{"compound": "gas-phase reaction In(nPr)3 → In(nPr)2 + nPr", "method": "a collision-limit estimate on r²SCAN-D4//PBE0-D3(BJ)", "remark": "not checked against measurements", "log10 of an upper bound on the high-pressure rate constant in s⁻¹ (200 °C)": -3.2, "log10 of an upper bound on the high-pressure rate constant in s⁻¹ (300 °C)": 1.1, "log10 of an upper bound on the high-pressure rate constant in s⁻¹ (400 °C)": 4.1}
{"compound": "Si(111), with one H on each top Si atom", "system": "etch step (*Si)SiH2Cl + H2O(g) → *SiH + SiH2Cl(OH)(g) (H2O breaking the last Si-Si back bond), 1.15 nm² cell", "method": "RPBE//r²SCAN+rVV10", "remark": "r2SCAN+rVV10 missed its lab check on barriers", "activation barrier (from the adsorbed state) [eV]": 1.34, "transition-state energy (relative to the separated reactants) [eV]": 1.38, "reverse barrier (from the adsorbed products) [eV]": 2.06, "overall barrier (largest rise from any state to a later one, desorption included) [eV]": 1.38}